Computed values

Calculations on interstitial O (charge 0; 2.0 Å into the Si from the interface; nearest its centre are O at 0.0 Å, Si at 1.6 Å and Si at 1.6 Å) in a stack of SiO$_2$ film on the Si(110) substrate with PBEsol on HSE06 geometries (remark: atoms' shifts narrowly missed their lab check; one small model of the interface) yield an initial-state contribution to the defect-induced Si 2p binding-energy shift of an atom 3.2 Å from the defect's center of -0.12 eV, an initial-state contribution to the defect-induced Si 2p binding-energy shift of an atom 3.3 Å from the defect's center of -0.15 eV, an average initial-state Si 2p BE shift due to the defect for the 2 atoms in the lower-valued of 2 groups 3.7 Å from its center of 0.01 eV, a defect-induced ΔE$_B$(Si 2p) (initial state, one atom 3.7 Å from the defect center, higher of 2 distinct values there) of 0.08 eV, an initial-state contribution to the defect-induced Si 2p binding-energy shift of an atom 3.8 Å from the defect's center of 0.03 eV and an initial-state contribution to the defect-induced Si 2p binding-energy shift of an atom 3.9 Å from the defect's center of 0.05 eV.